DFT results

When SnGe3STeSe2 (space group Amm2) is calculated with DFT-LDA (remark: doubtful: it includes the strain energy of another functional's geometry), the E − E(Pm order, 62% unlike pairs) is 11.12 meV/atom.